Calculated properties

DFT (r2SCAN) run on Lu₆ZnAl₅ (Cmmm) finished: N(E) within ~0.4 eV of EF = 0.417 states/eV per atom
DFT (LDA) run on CrNi3Te4 (R3m), spins 120° spiral finished: N(E) within ~0.4 eV of EF = 0.841 states/eV per atom, largest single-site spin moment (m_max) = 0.679 μ_B